According to PBEsol, PNbS4 [I-4] has a theoretical density of 2.864 g/cm³, a mean nearest-neighbour distance of 2.162 Å, a lattice constant a of 5.555 Å, a unit cell dimension c of 9.475 Å and an average P-site bond length (4 nearest neighbors) of 2.131 Å.
According to SevenNet-0 (machine-learned potential), VMoGe4 [P2_1/m] (uniaxial strain ε = -1% along [100]) has an average volume per atom of 15.8 Å3/atom.